| Formula | Symmetry | Theory | Surface energy [J/m2] |
|---|---|---|---|
| MgZr₈(221) surface | Cmcm | r2SCAN | 1.7 |
| Cs₂AgYBr₆(331) surface | Fm-3m | r2SCAN | 0.2 |